{"formula": "SrCa2Pd9", "sg": "R-3m", "xc": "r²SCAN", "mean Sr Bader volume [Å^3]": 17.8, "mean Ca Bader volume [Å^3]": 13.4, "mean Pd Bader volume [Å^3]": 19.8}
{"formula": "Ho2NiGe6", "sg": "Amm2", "xc": "r²SCAN", "distance between the nearest nickel and germanium atoms [Å]": 2.28, "nearest-neighbour spacing d(Ge–Ge) [Å]": 2.47, "distance between the nearest holmium and germanium atoms [Å]": 2.96}
{"formula": "Fe3Zn", "sg": "Cmmm", "xc": "r²SCAN", "largest sphere-integrated spin magnetisation [μ_B]": 2.82}
{"formula": "La3RhSn3", "sg": "C2/m", "case": "119Sn Mössbauer spectrum", "xc": "r²SCAN", "average isomer shift relative to CaSnO3 or SnO2 [mm/s]": 1.92}